Crystal & Symmetry & System & Functional & Result \\
\hline
CdZn2S3 & Cc & Zn 2p core level, reference: zinc, in space group 194 & DFT (r2SCAN) & BE relative to the VBM 1020.88 eV; core-level ΔEb -0.92 eV; initial-state CLS -2.16 eV; final-state contribution to the CLS 1.24 eV \\
InGa7O12 & P-1 & In 3d core level, reference: indium, in space group 139 & DFT (r2SCAN) & BE relative to the VBM 442.48 eV; core-level ΔEb -1.42 eV; initial-state CLS -3.27 eV; final-state contribution to the CLS 1.86 eV \\
SrAl4O7 & C2/c, #15 & Al 2p core electrons, reference: aluminium, in space group 225 & DFT (r2SCAN) & BE relative to the VBM 72.04 eV; core-level ΔEb -0.66 eV; initial-state CLS -3.44 eV; final-state contribution to the CLS 2.78 eV \\
stannite Cu2HgSiTe4 & I-42m & Hg 4f7/2 core level & hybrid DFT (HSE06) & BE relative to the VBM 98.87 eV \\
CuSiO3 & Pmma, #51 & O 1s core electrons & hybrid DFT (HSE06) & BE relative to the VBM 528.39 eV \\
ZnBe2Se3 & Cc & Se 3d core level, reference: 2H-NbSe2, in space group 194 & DFT (r2SCAN) & BE relative to the VBM 53.54 eV; core-level ΔEb 0.44 eV; initial-state CLS -0.58 eV; final-state contribution to the CLS 1.02 eV \\
SrGaO(BO3) & Pccn, #56 & B 1s core electrons, reference: ZrB2, in space group 191 & DFT (r2SCAN) & BE relative to the VBM 188.91 eV; core-level ΔEb 1.01 eV; initial-state CLS -2.08 eV; final-state contribution to the CLS 3.09 eV \\
TaV2O6 & Amm2 & Ta 4f7/2 core level & hybrid DFT (HSE06) & BE relative to the VBM 24.47 eV \\